When a top Sn atom (originally bonded to 5 O) carrying 1 hfac (the surface has 1 H on its O atoms) on uncovered (110) surface of SnO2 in the rutile structure (1.29 nm² cell) is calculated with r²SCAN+rVV10 (remark: sensitive to the slab's thickness), the Sn Bader charge is 2.63 e, the total ligand charge by Bader partitioning is -0.76 e, the distance the Sn atom is displaced outwards is 0.12 Å, the minimum bond length of the Sn atom to the surface is 2.04 Å and the number of unbroken bonds between the Sn atom and the surface is 5.

We ran DFT-r2SCAN on a Sn substitutional on Ta (Sn_Ta) in B-tantala (space group C2/c) (remark: this charge state isn't settled) and found that its QTAIM charge of the Sn atom with the defect in the +1 charge state is 2.64 e.